1. LaCuAu4Ga2 (space group R-3m): r2SCAN bulk modulus 104 GPa
2. TiP$_{4}$ (space group #15): r2SCAN bulk modulus 94 GPa
3. SrCuZn (space group #12): r2SCAN bulk modulus 42 GPa
4. BaSr$_{2}$Au$_{6}$ (space group #191): r2SCAN bulk modulus 55 GPa
5. LuNiSi$_{2}$ (space group #63): r2SCAN bulk modulus 138 GPa
6. C$_{6}$H$_{9}$NO$_{6}$ (space group #9): r2SCAN+rVV10 bulk modulus 22 GPa
7. Ca$_{4}$Bi$_{2}$Te (space group #122): r2SCAN+rVV10 bulk modulus 39 GPa
8. CaAu$_{6}$Zn$_{2}$ (space group #191): r2SCAN bulk modulus 95 GPa